Relaxed structures from a DFT study of the reaction O-H* + SiH(NMe2)3 → O-SiH(NMe2)2* + HNMe2 (first ligand exchange) on hydroxylated monoclinic ZrO2(-111), with 2.3 terminal OH, 2.3 bridging OH and 2.3 H2O per nm²

They can include metastable forms and reference structures, such as a clean host or a free molecule. Learned potentials proposed many of the starting structures, and made any amorphous part.

A slab (C6H43N3O84SiZr36), relaxed in r2SCAN+rVV10 with the first 54 atoms held:
173
Lattice="11.9703 0 0 -4.9808 11.1149 0 0 0 30" pbc="T T F"
H 5.86 0.413 6.001
H 0.212 4.119 6
H 6.529 7.819 6
H 2.756 1.686 6.136
H 9.077 5.382 6.142
H 3.428 9.094 6.138
O 3.111 2.58 6.241
H 2.304 3.185 6.204
O -2.541 6.278 6.242
H 8.622 6.88 6.203
O 3.781 9.988 6.242
H 2.974 10.592 6.203
O 6.649 0.411 6.551
O 0.999 4.117 6.552
O 7.317 7.815 6.551
H 7.423 2.475 6.791
H 1.771 6.178 6.793
H -3.879 9.885 6.791
O 7.936 3.178 7.227
O 2.284 6.882 7.227
O -3.366 10.587 7.227
O 10.723 0.509 7.805
O 5.073 4.215 7.805
O -0.578 7.92 7.805
O 4.259 0.51 7.94
O -1.391 4.214 7.941
O 4.928 7.92 7.941
Zr 9.599 2.321 8.351
Zr 3.822 2.596 8.441
Zr 3.948 6.026 8.35
Zr -1.828 6.301 8.441
Zr -1.702 9.731 8.35
Zr 4.492 10.006 8.441
O 8.315 0.715 8.514
O 2.665 4.42 8.515
O -2.986 8.125 8.513
Zr 6.312 0.16 8.611
O 1.773 2 8.566
Zr 0.662 3.865 8.612
O 8.094 5.705 8.568
Zr 6.982 7.569 8.611
O 2.442 9.41 8.565
Zr 0.514 0.441 8.912
Zr 6.833 4.146 8.912
Zr 1.183 7.851 8.912
O 5.869 2.146 9.228
O 0.219 5.851 9.228
O 6.539 9.556 9.228
O -0.573 2.288 9.497
O 5.747 5.994 9.497
O 0.096 9.698 9.497
O 8.567 3.174 9.825
O 2.917 6.88 9.825
O -2.733 10.584 9.825
O 3.777 2.909 10.493
O -1.872 6.609 10.492
O 4.444 10.318 10.492
O 6.678 0.202 10.878
O 1.027 3.908 10.88
O 7.348 7.609 10.875
O 6.54 4.04 11.049
O 0.89 7.745 11.049
O 0.22 0.338 11.051
Zr 5.518 2.045 11.399
Zr -0.129 5.746 11.399
Zr 6.185 9.455 11.396
O 4.245 0.457 11.627
O -1.405 4.161 11.633
O 4.915 7.868 11.633
Zr -0.26 2.355 11.676
Zr 6.066 6.052 11.655
Zr 0.414 9.758 11.657
Zr 8.592 3.556 11.848
Zr 2.938 7.263 11.843
Zr -2.712 10.971 11.838
O 9.741 1.736 11.862
O 4.092 5.441 11.858
O -1.556 9.143 11.858
Zr 8.467 0.153 12.079
Zr 2.821 3.858 12.079
Zr -2.827 7.558 12.071
O 1.788 1.868 12.435
O 8.113 5.565 12.439
O 2.461 9.272 12.438
O 7.312 2.003 12.614
O 1.661 5.705 12.614
O -3.988 9.409 12.602
O 4.552 2.967 12.99
O -1.091 6.665 12.994
O 5.221 10.389 12.985
O -0.234 2.76 13.71
O 6.093 6.455 13.676
O 0.447 10.167 13.681
O 8.938 3.625 14.019
O 3.276 7.334 13.999
O -2.365 11.033 13.985
O 8.107 0.049 14.246
O -3.177 7.468 14.23
O 2.472 3.764 14.252
Zr 1.516 1.756 14.564
Zr 7.83 5.469 14.57
Zr 2.183 9.17 14.574
O 0.252 0.186 14.841
O 6.555 3.918 14.846
O 0.9 7.617 14.825
Zr -3.618 9.446 14.843
Zr 7.692 2.046 14.873
Zr 2.037 5.752 14.874
O 5.693 1.48 15.036
Zr 4.525 3.315 15.032
Zr -1.124 7.021 15.028
O 6.352 8.887 14.991
Zr 5.191 10.722 15.022
O 0.05 5.179 15.099
Zr -1.269 3.589 15.235
Zr 5.057 7.302 15.154
Zr -0.595 11.007 15.155
O 9.736 1.655 15.505
O 4.093 5.392 15.526
O -1.57 9.107 15.531
O 3.265 1.692 15.693
O -2.386 5.425 15.679
O 3.935 9.111 15.702
O 0.419 2.596 16.267
O 6.719 6.427 16.274
O 1.048 10.081 16.29
H 7.237 7.136 16.692
H 0.939 3.171 16.841
H 1.579 10.734 16.768
O 7.393 2.091 16.94
O -3.926 9.23 16.924
O 1.819 5.857 16.954
H 11.376 0.61 17.18
H 6.105 2.873 17.23
O 5.231 3.415 17.222
O -0.379 7.207 17.227
H -0.093 8.134 17.226
H 6.797 10.207 17.241
O 6.006 10.834 17.201
H 5.512 4.339 17.288
H 0.482 6.679 17.274
H -3.115 9.24 17.442
H 2.631 5.852 17.466
H 8.115 2.229 17.568
H 10.211 3.47 17.59
H 8.249 5.211 17.988
H -2.854 6.723 18.243
H 0.663 4.39 18.504
C 8.698 5.846 18.753
H 1.582 2.92 18.91
H 8.129 0.544 18.977
H 9.887 0.68 18.998
Si 10.104 3.514 19.108
C 0.861 3.658 19.29
H 7.896 6.188 19.424
C 8.979 0.981 19.517
N -2.247 5.127 19.478
N 8.862 2.429 19.586
H 6.759 2.511 19.717
N -0.363 3.028 19.741
H 1.354 4.2 20.11
H -1.108 6.797 20.053
C 7.648 2.856 20.259
H 7.612 3.942 20.329
H 8.992 0.54 20.523
C -1.588 5.914 20.496
H 0.437 1.254 20.561
C -0.171 2.121 20.852
H -0.822 5.32 20.996
H 10.841 1.76 21.22
H 7.601 2.447 21.277
H -2.3 6.261 21.257
H 0.344 2.624 21.682

A slab (C6H43N3O84SiZr36), relaxed in r2SCAN+rVV10 with the first 54 atoms held:
173
Lattice="11.9703 0 0 -4.9808 11.1149 0 0 0 30" pbc="T T F"
H 5.86 0.413 6.001
H 0.212 4.119 6
H 6.529 7.819 6
H 2.756 1.686 6.136
H 9.077 5.382 6.142
H 3.428 9.094 6.138
O 3.111 2.58 6.241
H 2.304 3.185 6.204
O -2.541 6.278 6.242
H 8.622 6.88 6.203
O 3.781 9.988 6.242
H 2.974 10.592 6.203
O 6.649 0.411 6.551
O 0.999 4.117 6.552
O 7.317 7.815 6.551
H 7.423 2.475 6.791
H 1.771 6.178 6.793
H -3.879 9.885 6.791
O 7.936 3.178 7.227
O 2.284 6.882 7.227
O -3.366 10.587 7.227
O 10.723 0.509 7.805
O 5.073 4.215 7.805
O -0.578 7.92 7.805
O 4.259 0.51 7.94
O -1.391 4.214 7.941
O 4.928 7.92 7.941
Zr 9.599 2.321 8.351
Zr 3.822 2.596 8.441
Zr 3.948 6.026 8.35
Zr -1.828 6.301 8.441
Zr -1.702 9.731 8.35
Zr 4.492 10.006 8.441
O 8.315 0.715 8.514
O 2.665 4.42 8.515
O -2.986 8.125 8.513
Zr 6.312 0.16 8.611
O 1.773 2 8.566
Zr 0.662 3.865 8.612
O 8.094 5.705 8.568
Zr 6.982 7.569 8.611
O 2.442 9.41 8.565
Zr 0.514 0.441 8.912
Zr 6.833 4.146 8.912
Zr 1.183 7.851 8.912
O 5.869 2.146 9.228
O 0.219 5.851 9.228
O 6.539 9.556 9.228
O -0.573 2.288 9.497
O 5.747 5.994 9.497
O 0.096 9.698 9.497
O 8.567 3.174 9.825
O 2.917 6.88 9.825
O -2.733 10.584 9.825
O 3.775 2.897 10.498
O -1.879 6.602 10.494
O 4.443 10.31 10.491
O 6.673 0.202 10.881
O 1.027 3.905 10.878
O 7.346 7.608 10.879
O 0.221 0.334 11.047
O 6.541 4.041 11.049
O 0.889 7.743 11.05
Zr 5.516 2.042 11.407
Zr -0.133 5.748 11.398
Zr 6.188 9.453 11.398
O -1.405 4.164 11.648
O 4.92 7.866 11.648
O 4.248 0.456 11.654
Zr -0.255 2.346 11.654
Zr 6.065 6.051 11.661
Zr 0.411 9.757 11.67
O 9.738 1.738 11.849
Zr 8.587 3.56 11.844
O 4.09 5.438 11.842
Zr 2.941 7.262 11.841
O -1.564 9.142 11.844
Zr -2.71 10.962 11.846
Zr 8.47 0.152 12.074
Zr 2.826 3.853 12.081
Zr -2.833 7.557 12.081
O 1.793 1.857 12.441
O 2.46 9.272 12.434
O 8.104 5.565 12.453
O 7.309 2.002 12.613
O 1.663 5.701 12.61
O -3.99 9.409 12.612
O 4.572 2.993 13.005
O -1.088 6.697 12.986
O 5.23 10.396 12.98
O -0.239 2.728 13.674
O 6.072 6.407 13.695
O 0.42 10.111 13.701
O 8.895 3.62 14.005
O 3.276 7.319 13.99
O -2.374 11.021 14.011
O 8.122 0.045 14.238
O 2.467 3.75 14.237
O -3.194 7.453 14.243
Zr 1.505 1.758 14.569
Zr 7.816 5.461 14.602
Zr 2.184 9.155 14.568
O 0.236 0.207 14.877
Zr 7.671 2.027 14.868
Zr 2.029 5.731 14.85
O 0.926 7.59 14.904
Zr -3.619 9.447 14.865
O 5.678 1.447 14.991
O 6.554 3.893 14.987
O 0.022 5.174 14.974
Zr -1.132 7.006 15.024
O 6.349 8.889 14.985
Zr 5.188 10.716 15.023
Zr 4.526 3.311 15.06
Zr -1.275 3.588 15.146
Zr 5.055 7.289 15.172
Zr -0.601 10.982 15.205
O 9.732 1.687 15.529
O 4.067 5.391 15.539
O -1.573 9.06 15.522
O 3.252 1.696 15.689
O -2.385 5.4 15.7
O 3.939 9.096 15.692
O 0.389 2.732 16.268
O 6.744 6.462 16.267
O 1.113 10.068 16.258
H 0.898 3.466 16.659
H 7.262 7.148 16.713
H 1.643 10.733 16.72
O 7.406 1.85 16.942
O 1.704 5.443 16.927
O -3.953 9.423 16.938
O -0.342 7.076 17.23
H 0.066 7.956 17.218
H 6.739 10.248 17.234
O 5.882 10.81 17.225
H 11.167 0.613 17.275
H 6.042 2.707 17.298
O 5.114 3.088 17.301
H 0.438 6.438 17.261
H 8.231 1.879 17.434
H 2.526 5.47 17.428
H -3.225 9.577 17.552
H -1.059 10.81 17.621
H 4.583 2.452 17.817
H 1.91 1.487 17.887
H 2.494 3.101 18.281
H 6.393 0.591 18.567
C 2.27 2.114 18.703
H -1.569 8.174 18.933
H -3.317 8.072 19.146
H 2.2 10.2 19.063
Si -1.202 10.959 19.115
N 3.451 1.525 19.318
H 1.454 2.246 19.427
C 1.538 11.01 19.397
C -2.396 8.493 19.567
N -2.48 9.945 19.636
H 7.408 10.128 19.919
N 0.26 10.507 19.856
H 7.036 0.439 20.199
H 4.205 3.289 20.176
C -3.62 10.404 20.408
H 1.384 0.371 20.525
C 3.92 2.273 20.474
H -2.254 8.052 20.563
H 0.923 8.755 20.831
H 4.794 1.785 20.907
C 0.36 9.675 21.035
H 3.147 2.354 21.25
H -0.63 9.398 21.395
H -3.619 9.956 21.411
H 0.878 10.207 21.844

A slab (C6H43N3O84SiZr36), relaxed in r2SCAN+rVV10 with the first 54 atoms held:
173
Lattice="11.9703 0 0 -4.9808 11.1149 0 0 0 30" pbc="T T F"
H 5.86 0.413 6.001
H 0.212 4.119 6
H 6.529 7.819 6
H 2.756 1.686 6.136
H 9.077 5.382 6.142
H 3.428 9.094 6.138
O 3.111 2.58 6.241
H 2.304 3.185 6.204
O -2.541 6.278 6.242
H 8.622 6.88 6.203
O 3.781 9.988 6.242
H 2.974 10.592 6.203
O 6.649 0.411 6.551
O 0.999 4.117 6.552
O 7.317 7.815 6.551
H 7.423 2.475 6.791
H 1.771 6.178 6.793
H -3.879 9.885 6.791
O 7.936 3.178 7.227
O 2.284 6.882 7.227
O -3.366 10.587 7.227
O 10.723 0.509 7.805
O 5.073 4.215 7.805
O -0.578 7.92 7.805
O 4.259 0.51 7.94
O -1.391 4.214 7.941
O 4.928 7.92 7.941
Zr 9.599 2.321 8.351
Zr 3.822 2.596 8.441
Zr 3.948 6.026 8.35
Zr -1.828 6.301 8.441
Zr -1.702 9.731 8.35
Zr 4.492 10.006 8.441
O 8.315 0.715 8.514
O 2.665 4.42 8.515
O -2.986 8.125 8.513
Zr 6.312 0.16 8.611
O 1.773 2 8.566
Zr 0.662 3.865 8.612
O 8.094 5.705 8.568
Zr 6.982 7.569 8.611
O 2.442 9.41 8.565
Zr 0.514 0.441 8.912
Zr 6.833 4.146 8.912
Zr 1.183 7.851 8.912
O 5.869 2.146 9.228
O 0.219 5.851 9.228
O 6.539 9.556 9.228
O -0.573 2.288 9.497
O 5.747 5.994 9.497
O 0.096 9.698 9.497
O 8.567 3.174 9.825
O 2.917 6.88 9.825
O -2.733 10.584 9.825
O 3.772 2.888 10.499
O -1.881 6.596 10.493
O 4.44 10.301 10.494
O 6.671 0.201 10.882
O 1.025 3.903 10.88
O 7.344 7.608 10.88
O 0.222 0.334 11.047
O 6.541 4.037 11.047
O 0.889 7.743 11.048
Zr 5.515 2.041 11.407
Zr -0.133 5.747 11.398
Zr 6.186 9.452 11.402
O 4.248 0.456 11.668
Zr -0.256 2.344 11.656
O -1.402 4.164 11.66
Zr 6.065 6.045 11.659
O 4.923 7.865 11.668
Zr 0.41 9.755 11.67
O 9.734 1.737 11.836
Zr 8.588 3.558 11.845
O 4.085 5.437 11.83
Zr 2.939 7.261 11.84
O -1.568 9.143 11.838
Zr -2.711 10.964 11.847
Zr 8.471 0.15 12.076
Zr 2.826 3.851 12.083
Zr -2.833 7.555 12.079
O 2.458 9.27 12.437
O 1.787 1.854 12.45
O 8.106 5.562 12.451
O 7.309 1.999 12.616
O 1.662 5.702 12.609
O -3.99 9.41 12.613
O 4.579 3.006 13.003
O -1.084 6.708 12.982
O 5.241 10.42 12.983
O -0.258 2.692 13.682
O 6.06 6.357 13.693
O 0.408 10.092 13.702
O 8.889 3.617 14.005
O 3.269 7.317 13.991
O -2.399 11.015 14.017
O 8.119 0.032 14.235
O 2.464 3.745 14.234
O -3.197 7.441 14.236
Zr 1.493 1.757 14.588
Zr 7.814 5.449 14.605
Zr 2.178 9.155 14.575
Zr 2.022 5.728 14.846
Zr 7.666 2.017 14.863
O 0.013 5.175 14.946
O 0.923 7.589 14.927
O 6.333 8.867 14.914
Zr -3.632 9.431 14.861
O 0.236 0.192 14.983
O 5.665 1.44 14.962
O 6.561 3.878 15.027
Zr -1.138 7 15.022
Zr 5.197 10.727 15.03
Zr 4.525 3.301 15.058
Zr -1.275 3.579 15.157
Zr 5.053 7.275 15.153
Zr -0.611 10.975 15.2
O 9.718 1.681 15.52
O 4.059 5.382 15.542
O -1.587 9.056 15.526
O 3.25 1.693 15.686
O -2.385 5.393 15.701
O 3.931 9.085 15.718
O 0.419 2.785 16.244
O 6.744 6.478 16.26
O 1.113 10.097 16.255
H 0.919 3.534 16.623
H 7.267 7.183 16.677
H 1.633 10.808 16.668
O 7.382 1.719 16.929
O 1.686 5.423 16.919
O -4.004 9.256 16.93
O -0.365 7.054 17.237
H 0.038 7.936 17.241
H 6.675 10.009 17.234
H 6.022 2.627 17.301
O 5.109 3.039 17.309
H 0.418 6.42 17.264
O 5.759 10.483 17.259
H 8.212 1.75 17.415
H 2.507 5.433 17.422
H -3.286 9.441 17.55
H 5.133 9.825 17.582
H -1.103 10.779 17.619
H 4.555 2.414 17.813
H 1.828 1.45 17.882
H 2.454 3.054 18.261
H 6.325 0.518 18.586
C 2.203 2.076 18.691
H -1.544 8.107 19.046
H -3.299 7.961 19.119
H 2.126 10.141 19.123
Si -1.281 10.909 19.112
N 3.364 1.469 19.326
H 1.383 2.235 19.404
C 1.455 10.954 19.432
C -2.428 8.423 19.598
N -2.552 9.874 19.613
H 7.319 9.998 19.774
N 0.171 10.45 19.872
H 6.934 0.399 20.236
H 4.102 3.221 20.221
C -3.747 10.326 20.301
H 1.211 0.297 20.364
C 3.814 2.201 20.5
H -2.36 8.019 20.618
H 4.681 1.708 20.94
H 0.822 8.734 20.917
C 0.251 9.658 21.08
H 3.028 2.271 21.265
H -3.787 9.923 21.322
H -0.745 9.387 21.429
H 0.75 10.218 21.883

A slab (C6H43N3O84SiZr36), relaxed in r2SCAN+rVV10 with the first 54 atoms held:
173
Lattice="11.9703 0 0 -4.9808 11.1149 0 0 0 30" pbc="T T F"
H 5.86 0.413 6.001
H 0.212 4.119 6
H 6.529 7.819 6
H 2.756 1.686 6.136
H 9.077 5.382 6.142
H 3.428 9.094 6.138
O 3.111 2.58 6.241
H 2.304 3.185 6.204
O -2.541 6.278 6.242
H 8.622 6.88 6.203
O 3.781 9.988 6.242
H 2.974 10.592 6.203
O 6.649 0.411 6.551
O 0.999 4.117 6.552
O 7.317 7.815 6.551
H 7.423 2.475 6.791
H 1.771 6.178 6.792
H -3.879 9.885 6.791
O 7.936 3.178 7.227
O 2.284 6.882 7.227
O -3.366 10.587 7.227
O 10.723 0.509 7.805
O 5.073 4.215 7.805
O -0.578 7.92 7.805
O 4.259 0.51 7.94
O -1.391 4.214 7.941
O 4.928 7.92 7.941
Zr 9.599 2.321 8.351
Zr 3.822 2.596 8.441
Zr 3.948 6.026 8.35
Zr -1.828 6.301 8.441
Zr -1.702 9.731 8.35
Zr 4.492 10.006 8.441
O 8.315 0.715 8.514
O 2.665 4.42 8.515
O -2.986 8.125 8.513
Zr 6.312 0.16 8.612
O 1.773 2 8.566
Zr 0.662 3.864 8.612
O 8.094 5.704 8.568
Zr 6.982 7.569 8.612
O 2.442 9.41 8.565
Zr 0.514 0.441 8.912
Zr 6.834 4.146 8.912
Zr 1.183 7.85 8.912
O 5.869 2.146 9.228
O 0.219 5.851 9.228
O 6.539 9.556 9.228
O -0.573 2.288 9.497
O 5.747 5.994 9.497
O 0.096 9.698 9.497
O 8.567 3.174 9.825
O 2.917 6.88 9.825
O -2.733 10.584 9.825
O 3.772 2.895 10.5
O -1.878 6.595 10.491
O 4.439 10.3 10.493
O 6.673 0.2 10.88
O 1.026 3.903 10.881
O 7.342 7.607 10.878
O 0.222 0.335 11.046
O 6.541 4.038 11.049
O 0.891 7.742 11.048
Zr 5.512 2.046 11.41
Zr -0.13 5.745 11.4
Zr 6.184 9.451 11.398
O 4.248 0.458 11.66
Zr -0.256 2.345 11.658
O -1.402 4.162 11.658
Zr 6.062 6.049 11.665
O 4.919 7.867 11.666
Zr 0.415 9.753 11.659
O 9.734 1.736 11.833
Zr 8.588 3.556 11.845
O 4.084 5.44 11.834
Zr 2.938 7.259 11.848
O -1.565 9.144 11.836
Zr -2.711 10.966 11.841
Zr 8.469 0.15 12.075
Zr 2.825 3.853 12.09
Zr -2.829 7.556 12.07
O 1.789 1.859 12.447
O 8.104 5.563 12.449
O 2.459 9.266 12.449
O 7.309 1.997 12.618
O 1.662 5.701 12.615
O -3.993 9.406 12.608
O 4.573 3.01 13.005
O -1.083 6.702 12.98
O 5.242 10.423 12.98
O -0.253 2.694 13.687
O 6.052 6.377 13.698
O 0.42 10.107 13.686
O 8.906 3.606 14
O 3.264 7.312 14.013
O -2.395 11.011 13.99
O 8.12 0.037 14.233
O -3.181 7.453 14.224
O 2.459 3.744 14.253
Zr 1.502 1.747 14.581
Zr 7.817 5.456 14.59
Zr 2.168 9.16 14.592
Zr -3.635 9.433 14.844
O 0.248 0.184 14.95
Zr 7.669 2.016 14.869
Zr 2.024 5.73 14.869
O 0.907 7.602 14.915
O 6.32 8.883 14.932
O 5.666 1.461 14.952
O 6.58 3.884 15.009
O 0.014 5.171 14.957
Zr -1.14 7.006 15.023
Zr 5.18 10.705 15.024
Zr 4.524 3.302 15.072
Zr -1.277 3.58 15.154
Zr 5.047 7.277 15.186
Zr -0.606 10.987 15.157
O 4.072 5.363 15.549
O 9.723 1.68 15.553
O -1.595 9.092 15.551
O 3.248 1.668 15.679
O -2.387 5.393 15.69
O 3.931 9.098 15.706
O 6.797 6.518 16.224
O 0.396 2.725 16.28
O 1.065 10.136 16.27
H 7.289 7.28 16.594
H 0.914 3.441 16.686
H 1.586 10.862 16.672
O 7.348 1.576 16.914
O 1.652 5.56 16.924
O -3.998 9.097 16.911
H 0.386 6.453 17.234
O -0.441 7.049 17.231
O 5.911 10.734 17.248
H 11.277 0.507 17.292
H 5.975 2.462 17.274
O 5.133 2.998 17.269
H -0.094 7.95 17.303
H 6.701 10.111 17.27
H 8.162 1.552 17.426
H -3.195 9.074 17.439
H 2.377 5.608 17.562
H 5.248 3.705 17.957
H 4.665 6.587 17.961
H 7.015 5.619 18.152
H 7.508 4.044 18.773
H 5.164 8.699 18.777
H 1.616 3.89 18.903
H 3.303 3.375 18.956
C 6.997 4.979 19.032
Si 4.487 6.018 19.327
N 5.614 4.692 19.423
C 2.543 3.95 19.483
N 2.941 5.34 19.648
H 0.97 6.086 19.569
H 7.557 5.457 19.847
C 5.133 8.676 19.866
C 1.864 6.147 20.2
H 6.125 8.964 20.239
H 4.417 9.442 20.193
H 5.969 2.803 20.281
H 2.167 7.192 20.269
N 4.744 7.363 20.341
H 2.353 3.472 20.455
C 5.588 3.789 20.571
H 4.577 3.665 20.953
H 1.587 5.802 21.205
H 6.221 4.165 21.386
C 4.631 7.269 21.78
H 4.311 6.267 22.074
H 3.893 7.983 22.171
H 5.588 7.479 22.276

A slab (C4H36N2O84SiZr36), relaxed in r2SCAN+rVV10 with the first 54 atoms held:
163
Lattice="11.9703 0 0 -4.9808 11.1149 0 0 0 30" pbc="T T F"
H 5.86 0.413 6.001
H 0.212 4.119 6
H 6.529 7.819 6
H 2.756 1.686 6.136
H 9.077 5.382 6.142
H 3.428 9.094 6.138
O 3.111 2.58 6.241
H 2.304 3.185 6.204
O -2.541 6.278 6.242
H 8.622 6.88 6.203
O 3.781 9.988 6.242
H 2.974 10.592 6.203
O 6.649 0.411 6.551
O 0.999 4.117 6.552
O 7.317 7.815 6.551
H 7.423 2.475 6.791
H 1.771 6.178 6.793
H -3.879 9.885 6.791
O 7.936 3.178 7.227
O 2.284 6.882 7.227
O -3.366 10.587 7.227
O 10.723 0.509 7.805
O 5.073 4.215 7.805
O -0.578 7.92 7.805
O 4.259 0.51 7.94
O -1.391 4.214 7.941
O 4.928 7.92 7.941
Zr 9.599 2.321 8.351
Zr 3.822 2.596 8.441
Zr 3.948 6.026 8.35
Zr -1.828 6.301 8.441
Zr -1.702 9.731 8.35
Zr 4.492 10.006 8.441
O 8.315 0.715 8.514
O 2.665 4.42 8.515
O -2.986 8.125 8.513
Zr 6.312 0.16 8.611
O 1.773 2 8.566
Zr 0.662 3.865 8.612
O 8.094 5.705 8.568
Zr 6.982 7.569 8.611
O 2.442 9.41 8.565
Zr 0.514 0.441 8.912
Zr 6.833 4.146 8.912
Zr 1.183 7.851 8.912
O 5.869 2.146 9.228
O 0.219 5.851 9.228
O 6.539 9.556 9.228
O -0.573 2.288 9.497
O 5.747 5.994 9.497
O 0.096 9.698 9.497
O 8.567 3.174 9.825
O 2.917 6.88 9.825
O -2.733 10.584 9.825
O 3.781 2.907 10.492
O -1.875 6.615 10.491
O 4.445 10.321 10.495
O 6.681 0.205 10.88
O 1.028 3.904 10.877
O 7.347 7.614 10.876
O 0.22 0.337 11.05
O 0.89 7.748 11.047
O 6.542 4.039 11.052
Zr 5.522 2.041 11.399
Zr -0.136 5.751 11.398
Zr 6.186 9.455 11.4
O 4.246 0.455 11.621
O -1.405 4.164 11.633
O 4.913 7.866 11.624
Zr -0.256 2.349 11.665
Zr 6.066 6.054 11.659
Zr 0.413 9.763 11.657
Zr 8.591 3.561 11.845
Zr 2.94 7.263 11.84
Zr -2.712 10.97 11.847
O 9.74 1.737 11.86
O 4.097 5.434 11.868
O -1.556 9.15 11.862
Zr 8.472 0.151 12.089
Zr 2.821 3.848 12.074
Zr -2.833 7.569 12.078
O 1.789 1.862 12.442
O 8.114 5.573 12.438
O 2.455 9.274 12.437
O 7.314 2.002 12.624
O 1.661 5.703 12.604
O -3.99 9.415 12.611
O 4.55 2.934 12.997
O -1.094 6.693 12.983
O 5.219 10.376 12.994
O -0.232 2.747 13.687
O 6.103 6.482 13.676
O 0.449 10.188 13.688
O 8.937 3.637 14.003
O 3.275 7.327 13.983
O -2.362 11.035 14.005
O 2.479 3.761 14.234
O -3.18 7.474 14.248
O 8.105 0.058 14.263
Zr 1.513 1.765 14.583
Zr 7.832 5.474 14.572
Zr 2.185 9.164 14.57
O 6.539 3.923 14.769
Zr 2.025 5.741 14.846
O 0.246 0.206 14.87
Zr 7.701 2.072 14.864
O 0.916 7.601 14.865
Zr -3.614 9.463 14.883
Zr 4.527 3.321 15.03
O 0.02 5.186 14.979
Zr -1.131 7.018 15.023
O 6.365 8.889 15.04
Zr 5.196 10.725 15.04
O 5.729 1.485 15.147
Zr -1.256 3.59 15.185
Zr 5.052 7.308 15.154
Zr -0.584 11.001 15.178
O 9.756 1.655 15.477
O 4.073 5.409 15.525
O -1.555 9.101 15.537
O 3.281 1.702 15.689
O -2.386 5.418 15.691
O 3.924 9.092 15.684
O 0.452 2.741 16.253
O 6.69 6.371 16.284
O 1.044 10.017 16.289
H 0.966 3.454 16.67
H 7.214 7.021 16.775
H 1.629 10.552 16.843
O 7.623 2.489 16.933
O 1.698 5.489 16.918
O -3.882 9.427 16.957
H 6.178 3.143 17.201
O 5.272 3.585 17.198
H 5.474 4.534 17.194
O -0.388 7.075 17.222
O 5.831 10.719 17.239
H 0.407 6.459 17.263
H -0.015 7.968 17.267
H 6.745 10.305 17.303
H 2.495 5.492 17.455
H -3.077 9.415 17.483
H 10.839 0.52 17.563
H 9.555 3.925 17.714
H 8.113 0.142 17.809
Si 8.07 1.584 18.204
H -0.798 3.466 18.334
C 10.096 3.452 18.54
N 9.623 2.095 18.748
H 0.918 11.011 18.897
H 4.886 1.354 19.007
H 9.927 4.092 19.418
C 5.732 0.816 19.462
N 6.943 1.612 19.497
H 11.289 1.446 19.859
C 10.195 1.472 19.931
H 9.839 0.445 20.025
H 6.015 3.462 19.987
C 6.817 2.793 20.331
H 7.752 3.356 20.329
H 5.437 0.526 20.477
H 9.934 2.011 20.853
H 6.595 2.511 21.367
